compound  case  functional  remark  average C–Si bond length (3 bonds of the defect C, 64-site supercell, single k-point) [Å]
Si (elemental silicon)  C interstitial paired with a substitutional Sn impurity (C$_\text{i}$–Sn$_\text{Si}$), charge state -1, Cs symmetry  PBEsol at r²SCAN's lattice  the defect has a further local mode, which wasn't calculated  1.785